DFT results

* Zr2Ni(211) on an In(110) substrate: r²SCAN+rVV10 interfacial work of separation 2.97 J/m^2, minimum atom–atom distance between film and substrate 2.58 Å, work function of Zr2Ni minus that of In -0.03 eV
* Ti2N(110) on a TiS2(0001) substrate: r²SCAN+rVV10 (remark: this method failed a lab check: work of separation) interfacial work of separation 3.47 J/m^2
* RuAl(110) on an YSe(100) substrate: r²SCAN+rVV10 interfacial work of separation 2.23 J/m^2, minimum atom–atom distance between film and substrate 2.58 Å, work function of RuAl minus that of YSe 2.08 eV
* Ag(111) on SiC(11−20) (4H structure): r²SCAN+rVV10 (remark: this method failed its lab check) interfacial work of separation 1.79 J/m^2, min(W_sep, 2γ_metal) 1.79 J/m^2, Young's contact angle 64 deg; vs experimental value: Ag on SiC: work of adhesion = 0.191 J/m² (ceramic, 1283 K, liquid metal, hot-pressed SiC, sessile drop contact angle)
* Cu2ZnSiTe4(001) on a CaTe(100) substrate: r²SCAN+rVV10 interfacial work of separation 0.52 J/m^2, minimum atom–atom distance between film and substrate 2.53 Å, interface dipole 0.76 eV
* TiN(001)/Co2Si-structured Ni2Si(100): r²SCAN+rVV10 interfacial work of separation 2.18 J/m^2, min(W_sep, 2γ_metal) 2.18 J/m^2, Young's contact angle 77 deg, equilibrium interfacial distance d_0 1.87 Å
* ScAl3(100) on a ScPtSb(100) substrate: r²SCAN+rVV10 (remark: this method failed a lab check: work of separation) interfacial work of separation 2.42 J/m^2
* NdTe(100) on a TiC(100) substrate: r²SCAN+rVV10 interfacial work of separation 1.18 J/m^2, minimum atom–atom distance between film and substrate 2.50 Å, work function of NdTe minus that of TiC -1.10 eV
* TbMg(100) on a Cu2CdGeTe4(001) substrate: r²SCAN+rVV10 (remark: this method failed a lab check: work of separation) interfacial work of separation 2.93 J/m^2
* Fe3Al(100) on a BaZrO3(100) substrate: r²SCAN+rVV10 (remark: this method failed a lab check: work of separation) interfacial work of separation 2.68 J/m^2
* Ti(0001) on Ga2O3(100) (β-gallia structure): r²SCAN+rVV10 (remark: the interface didn't stay intact; this method failed its lab check) interfacial work of separation 3.42 J/m^2, min(W_sep, 2γ_metal) 3.42 J/m^2, Young's contact angle 65 deg
* RuAl(110)/B-type pentoxide-structured Ta2O5(111): r²SCAN+rVV10 (remark: this method failed its lab check) interfacial work of separation 1.34 J/m^2, min(W_sep, 2γ_metal) 1.34 J/m^2, Young's contact angle 120 deg
* TaP(101) on a LuNbO4(110) substrate: r²SCAN+rVV10 (remark: this method failed a lab check: work of separation) interfacial work of separation 1.22 J/m^2
* P63/mmc MnSb(10-11) on P63/mmc InSe(0001): r²SCAN+rVV10 (remark: this method failed a lab check: work of separation) interfacial work of separation 0.71 J/m^2
* fcc Co(100) on an Ag3Sn(100) substrate: r²SCAN+rVV10 interfacial work of separation 2.70 J/m^2, minimum atom–atom distance between film and substrate 2.59 Å, work function of Co minus that of Ag3Sn -0.12 eV
* Zr3GeO8(001) on a GeAsSe(001) substrate: r²SCAN+rVV10 interfacial work of separation 0.48 J/m^2, minimum atom–atom distance between film and substrate 3.04 Å, interface dipole 0.76 eV
* Y4C5(110) on a hexagonal CdSe(11-20) substrate: r²SCAN+rVV10 (remark: this method failed a lab check: work of separation) interfacial work of separation 1.09 J/m^2
* CuAu(101) on TiSi2(111) (C54 structure): r²SCAN+rVV10 interfacial work of separation 2.38 J/m^2, min(W_sep, 2γ_metal) 2.38 J/m^2, Young's contact angle 46 deg, equilibrium interfacial distance d_0 1.47 Å
* cubic CdSe(110) on a polar orthorhombic ZrO2(110) substrate: r²SCAN+rVV10 interfacial work of separation 0.76 J/m^2, minimum atom–atom distance between film and substrate 2.16 Å, interface dipole 1.15 eV
* Pt2Si(100) on a GaSe(0001) [P63/mmc] substrate: r²SCAN+rVV10 (remark: this method failed a lab check: work of separation) interfacial work of separation 0.50 J/m^2
* AlSb(110) on a cubic CdSe(110) substrate: r²SCAN+rVV10 interfacial work of separation 1.29 J/m^2, d_min across the interface 2.44 Å, interface dipole 0.00 eV
* P42/mnm RuO2(110) on P-3m1 Ge2Sb2Te5(0001): r²SCAN+rVV10 (remark: this method failed a lab check: work of separation) interfacial work of separation 0.49 J/m^2
* Pnma SrGd2O4(100) on P21/m V2O5(001): r²SCAN+rVV10 interfacial work of separation 0.80 J/m^2, minimum atom–atom distance between film and substrate 2.47 Å, interface dipole -3.07 eV
* FeF2(101) on a SnS(100) substrate: r²SCAN+rVV10 interfacial work of separation 0.35 J/m^2, minimum atom–atom distance between film and substrate 2.78 Å, interface dipole 0.05 eV